Computed values

Calculations on tetragonal ordered Ge₀.₉Si₀.₁ (space group I4̄m2) (under +3.38% shear between [001] and [110]) with HSE06 (remark: doubtful: the step to a band edge, which was taken from another method's bands, may not hold here) yield a calculated minimum direct energy gap of 0.810 eV.
Calculations on rhombohedral antimony (space group R3̄m) (under biaxial strain of -2% in the (0001) plane) with PBE+D3(BJ) (remark: doubtful) yield a DOS within ~0.2 eV of EF of 0.153 states/eV per atom.